Calculated properties

When Al₂NiPt [Cm] is calculated with MACE-MPA-0 (machine-learned potential), the volume is 13.7 Å³/atom.